Within EAM (force field), an Ag₃Cu₄(010) slab [Cm] (film 6.9 angstroms in thickness) is found to have a surface energy σ of 1.22 J/m².

a Ga₄BNP₄(010) slab [Cm] (film 3.6 angstroms in thickness) was studied in MACE-MPA-0 (machine-learned potential), where its surface energy σ equals 0.46 J/m².

Within SevenNet-0 (machine-learned potential), the (110) surface of HfZr2Ag [P4/mmm] (6.7 Å film) is found to have a surface energy σ of 1.35 J/m².

Within r²SCAN+rVV10, a HfTiMnRh(110) slab [P4mm] (film 8.7 angstroms in thickness) (remark: doubtful) is found to have a surface energy σ of 2.35 J/m².

Within AM05, the (101) surface of scheelite-type YVO4 [I41/a] (13.7 Å film) (remark: doubtful: it includes the strain energy of another functional's geometry) is found to have a surface energy σ of 0.95 J/m².

an InSn₃(100) slab [I4/mmm] (film 7.0 angstroms in thickness) was studied in PET-MAD-S 1.6 (machine-learned potential), where its surface energy σ equals 0.38 J/m².

Within PET-OMAD-S (machine-learned potential), a CdHgZnTe₃(112̄0) slab [P3m1] (film 4.5 angstroms in thickness) is found to have a surface energy σ of 0.19 J/m².

a Pt₃Cu(112̄0) slab [R3̄m] (film 4.1 angstroms in thickness) was studied in r²SCAN, where its surface energy σ equals 2.21 J/m².

a Ca₂NiCuSn₄(010) slab [Amm2] (film 8.7 angstroms in thickness) was studied in HSE (remark: doubtful: it includes the strain energy of another functional's geometry), where its surface energy σ equals 0.73 J/m².

Within PET-MAD-S 1.6 (machine-learned potential), a NiAl₂(100) slab [I4/mmm] (film 4.0 angstroms in thickness) is found to have a surface energy σ of 1.64 J/m².

Within LDA, a CaInF₆(001) slab [Fm3̄m] (film 4.3 angstroms in thickness) (remark: doubtful: it includes the strain energy of another functional's geometry) is found to have a surface energy σ of 0.47 J/m².

Within LDA, a CaAgSb(010) slab [Pnma] (film 6.8 angstroms in thickness) (remark: doubtful: it includes the strain energy of another functional's geometry) is found to have a surface energy σ of 0.96 J/m².